Calculated properties

With HSE06 hybrid DFT, we obtain for intermetallic CoNi2 (I4/mmm, #139) (+1% equibiaxial strain in (001)) a calculated E_g of 0.00 eV.
Calculations on Cd4Mg2S3Se3 (P3m1, #156) with HSE06 hybrid DFT yield a calculated E_g (direct) of 2.076 eV.
With r2SCAN meta-GGA, we obtain for Cu2CaSiS4 (I-42m, #121) (remark: doubtful: two programs disagree under PBEsol) an electron effective mass m* of 0.93 mₑ.
With DFT (PBEsol), we obtain for calcium orthostannate (Ca2SnO4) (Pbam, #55) (+3% equibiaxial strain in (001)) a strain-induced change in total energy of 17.68 meV/atom and an average of the two in-plane principal stresses (tension taken as positive) of 7.018 GPa.